Calculated properties

1. SrAuIn (space group Pnma), (010) surface, 4.7 Å film: LDA (remark: doubtful: it includes the strain energy of another functional's geometry) surface energy 1.0 J/m²
2. triclinic AsGe₂HgP₃Zn (space group P1, triclinic): r2SCAN bulk modulus 76 GPa
3. tetragonal Al₂AuZr₂ (space group P4/mbm, tetragonal), (100) surface, 9.8 Å film: HISS+SOC (remark: doubtful: it includes the strain energy of another functional's geometry) surface energy 2.1 J/m²
4. monoclinic Al₂Ga₂NP₃ (space group Cm, monoclinic), (010) surface, 3.7 Å film: HISS calculated smallest direct gap 3.590 eV
5. tetragonal IK₅O₂Pd (space group P4/mmm, tetragonal), neutral oxygen vacancy defect (Vac_O), 36-atom cell, from the pure elements: SevenNet-l3i5 (machine-learned potential) defect formation energy 4.2 eV
6. tetragonal Mo₂NbTaW₄ (space group P-4m2, tetragonal), neutral tungsten vacancy defect (Vac_W) (site 1 of 3), 32-atom cell: HSE06 density of states within about 0.4 eV of the Fermi level 0.477 states/eV per atom
7. Sr2Pb (space group Pnma), (001) surface, 10.1 Å film: HSE06 calculated smallest direct gap 0.241 eV
8. monoclinic AsLiSSe (space group Cm, monoclinic), (010) surface, 5.3 Å film: HSE06 electron affinity 3.9 eV
9. tetragonal CuHfPd₂ (space group P4/mmm, tetragonal): PBEsol calculated band gap 0.0 eV
10. tetragonal Al₂Pd₅Y (space group I4/mmm, tetragonal), (100) surface, 6.1 Å film: r2SCAN (remark: doubtful) density of states within about 0.2 eV of the Fermi level 0.290 states/eV per atom
11. tetragonal Mg₃Pd₄Ta (space group P4/mmm, tetragonal): r²SCAN+D3(BJ)-ATM density of states within about 0.4 eV of the Fermi level 0.404 states/eV per atom
12. orthorhombic Ag₄CaGe₃ScSr (space group I2₁2₁2₁, orthorhombic): PET-MAD-S 1.6 (machine-learned potential) volume 22 Å³ per atom
13. Si8C5Ge3 (space group Cm), P substituting for Ge (site 1 of 3), 1 in 6: r²SCAN+SOC density of states within about 0.4 eV of the Fermi level 0.119 states/eV per atom
14. monoclinic AgInMg₂Se₄ (space group Cm, monoclinic), (010) surface, 10.6 Å film: BLYP (remark: doubtful: it includes the strain energy of another functional's geometry) surface energy 0.3 J/m²
15. Co7Pt (space group Fm-3m), Cu substituting for Co (next to 12 Co), 1 in 28: MS-PBEl density of states within about 0.4 eV of the Fermi level 0.737 states/eV per atom, spin polarisation near the Fermi level -58.79 %, net spin moment of the cell 51.1 μB, largest spin moment on one atom 1.892 μB
16. ScSe2 (space group C2/m), (001) surface, 5.2 Å film: r²SCAN+rVV10 calculated smallest direct gap 1.413 eV
17. tetragonal In₃MgPd₄ (space group I4/mmm, tetragonal), cadmium-on-magnesium substitution (Cd_Mg), 1 in 4: r2SCAN lattice constant a 4.616 Å, lattice constant c 12.83 Å, mean distance from the doped site to its 8 nearest neighbours 2.840 Å, change in volume per atom 0.383 %
18. hexagonal Ir₃Y₂Zr (space group P6₃/mmc, hexagonal): PET-OMat-S (machine-learned potential) energy of formation -0.9 eV per atom
19. hexagonal CaFe₂Ni₃ (space group P6/mmm, hexagonal), hafnium-on-calcium substitution (Hf_Ca), 1 in 6: BEEF-vdW (remark: doubtful) net spin moment of the cell 41.09 μB
20. rhombohedral As₂CrSc (space group R-3m, rhombohedral), (11-20) surface, 3.8 Å film: PBEsol mean distance to the nearest neighbour 2.458 Å, distance between the film's outermost nuclei 2.286 Å, shortest distance between two atoms 2.407 Å
21. tetragonal Al₃B₂Fe₅ (space group P4/mbm, tetragonal), neutral aluminum vacancy defect (Vac_Al) (15-fold site), 40-atom cell, from the pure elements: HSE06 (remark: doubtful: it includes the strain energy of another functional's geometry) defect formation energy 1.5 eV
22. monoclinic As₅BiSb₂Se₄Te₈ (space group Pm, monoclinic): LDA (remark: doubtful: it includes the strain energy of another functional's geometry) energy of mixing from Bi3SbSe2Te4 and As3SbSe2Te4 in the R3m structure 20.08 meV/atom
23. trigonal Al₄As₃P (space group P3m1, trigonal), (11-20) surface, 4.0 Å film: PET-OMat-S (machine-learned potential) surface energy 0.6 J/m²
24. monoclinic Hf₃S₇SeZr (space group Pm, monoclinic), niobium-on-hafnium substitution (Nb_Hf) (site 2 of 3), 1 in 6: HSE06+D3(BJ) calculated gap between filled and empty levels 0.000 eV
25. Nb2VWC3 (space group R3m), neutral Nb-on-W antisite, 28-atom cell, from the pure elements: PBEsol defect formation energy -1.6 eV
26. tetragonal CrCu₂Se₄ (space group P-42m, tetragonal), isolated sheet, 2 layers: r²SCAN+rVV10 electron affinity 4.9 eV
27. tetragonal Fe₂NbV (space group P4/mmm, tetragonal), (110) surface, 3.9 Å film: PBEsol (remark: doubtful) mean distance to the nearest neighbour 2.363 Å, distance between the film's outermost nuclei 2.199 Å, shortest distance between two atoms 2.303 Å
28. trigonal Co₇Ge₃Si (space group P3m1, trigonal), iron-on-cobalt substitution (Fe_Co) (next to 6 Co, 2 Ge and 3 Si), 1 in 21: MACE-MPA-0 (machine-learned potential) substitution energy 0.2 eV
29. tetragonal InO₄P (space group I4₁/amd, tetragonal), neutral phosphorus vacancy defect (Vac_P), 36-atom cell: r2SCAN net spin moment of the cell 1 μB, largest spin moment on one atom 0.677 μB
30. TaNb2Mo2Si10 (space group Fmmm): MACE-MPA-0 (machine-learned potential) shear modulus (Hill average) 144.3 GPa, Young's modulus (Hill average) 355.5 GPa, Poisson's ratio (Hill average) 0.232, longitudinal speed of sound in a polycrystal 7.905 km/s, transverse speed of sound in a polycrystal 4.670 km/s, elastic Debye temperature 638.4 K
31. ferrous pseudobrookite (FeO₅Ti₂): HSE06 calculated gap between filled and empty levels 1.944 eV, largest spin moment on one atom 3.550 μB
32. BW, (100)-cut slab, about 10 Å thick, with Fe for the outermost W: PBEsol mean distance to the nearest neighbour 2.025 Å, height between the outermost atoms 7.749 Å, distance from a replaced site to the nearest atom of the rest of the film 2.059 Å